DFT results

a-Si-Al-Ti-Zr-O (cation ratio Si:Al:Ti:Zr = 65:18:11:6) | r²SCAN+rVV10 (remark: a learned potential made the glass; this method failed its lab check; its conductivities tend to be low) | Allen-Feldman thermal conductivity at 600 K 1.04 W/mK